Calculated properties

1. In₃AlNP₃ [P3m1]: PBEsol bulk elastic modulus 80 GPa
2. PbTeO₃ [P2₁/c]: MACE-MPA-0 (machine-learned potential) bulk elastic modulus 19 GPa
3. Cs5AuO2Se [P4/mmm]: r²SCAN bulk elastic modulus 21 GPa
4. Ag₅Al₄ [P1̄]: EAM (force field) bulk elastic modulus 102 GPa